crystal	space group	case	method	remark	result	measured
NaCu2VS4 (sodium copper vanadium sulfide)	P-42m, #111	-	DFT-r2SCAN	-	electron band mass 2.92 mₑ	-
Co5Ni6Al	Immm	-	MACE-MPA-0 (machine-learned potential)	-	formation enthalpy -0.1 eV per atom	-
Al5NPAs3	R3m, #160	under 3 GPa pressure	DFT-PBEsol	-	volume 19 Å^3/atom	-
GdLiS2 (gadolinium lithium sulfide)	R-3m, #166	-	MS1	-	maximum local spin moment 6.837 μB	-
Pt8Cd intermetallic	I4/mmm, #139	-	GFN1-xTB (tight binding)	-	volume 17 Å^3/atom	-
Au3InSb2 (gold indium antimonide)	Cmcm, #63	-	DFT-r2SCAN	doubtful: two programs disagree under PBEsol	optical constant n at 193 nm 1.013	-
K2MnBr4 (potassium manganese bromide)	I4/mmm, #139	same cell size and shape as Rb2MnBr4	DFT-r2SCAN	-	magnetization M 0.7 μ_B/atom	-
Hf4C3O	Cmmm	-	rMS-RPBEl	-	density of electronic states g(E) within roughly 0.2 eV on either side of the Fermi level 0.217 states/eV per atom	-
TiNb6Pb intermetallic	Amm2, #38	-	DFT-HSE06	-	density of electronic states g(E) within roughly 0.2 eV on either side of the Fermi level 0.720 states/eV per atom	-
Ga2AlP3 (gallium aluminum phosphide)	Cm, #8	-1% isotropic strain within the (010) plane	DFT-r2SCAN	doubtful	electron band mass 0.30 mₑ	-
MnCo2Mg3 intermetallic	P4/mmm, #123	-	PBEsol+DMFT	-	largest long-lived d-shell local moment in the paramagnetic state 3.567 μB; maximum instantaneous local moment of a d shell 3.662 μB	-
V2Ni3	Cmcm	-	DFT-HSE06	-	density of electronic states g(E) within roughly 0.2 eV on either side of the Fermi level 0.333 states/eV per atom; spin polarization ratio near the Fermi energy 19.34 %; maximum local spin moment 0.942 μB	-
C20H8N2S4	P21, #4	under 6 GPa pressure	rVV10	without LO-TO splitting	highest phonon wavenumber at q = 0 (without LO–TO splitting) 3241 1/cm	-
RbLi2CrO4 (rubidium lithium chromium oxide)	I-42m, #121	ferromagnetic (101) sheets with alternating magnetization	DFT-r2SCAN	-	volume 13 Å^3/atom	-
RbOsBr6	R-3m	at 1 GPa	DFT-HSE06	-	volume 35 Å^3/atom	-
Hg2GaAlCl4 (mercury gallium aluminum chloride)	Cm, #8	-	DFT-r2SCAN	-	polycrystalline shear wave velocity 0.970 km/s; θD from elastic constants 104.9 K	-
elemental silicon	C2/m, #12	+2.4% isotropic strain within the (010) plane	DFT-HSE06	-	calculated electronic band gap 1.2 eV	unstrained Si (phase not stated): band gap = 1.12 eV (indirect, intrinsic)
SrCaMgH6 (strontium calcium magnesium hydride)	P3m1, #156	-	DFT-r2SCAN	-	compression modulus 50 GPa	-
Ba2SO	Pmma, #51	P2/m configuration, 50% heteroatomic pairs	DFT-r2SCAN	doubtful: a label or description may not fit the structure that was computed	energy per atom referenced to the Pnnm atomic arrangement -1.735 meV per atom	-
PdSiSe	Pca21	-	DFT-PBEsol	-	formation enthalpy -0.5 eV per atom	-
Be4RuGe (beryllium ruthenium germanide)	F-43m, #216	-	DFT-r2SCAN	-	volume 10 Å^3/atom	-
2H-TaS2	P63/mmc	-	r²SCAN+rVV10	-	density of electronic states g(E) within roughly 0.2 eV on either side of the Fermi level 0.759 states/eV per atom	-
C10H12N2	P21/c	-	HSE06+D3(BJ)	-	electron band mass 1.36 mₑ	-
Sc2FeAl4Si2	I4/mmm	-	DFT-HSE06	-	lowest optical-branch frequency at the BZ center (negative for an imaginary mode) 122.4 1/cm	-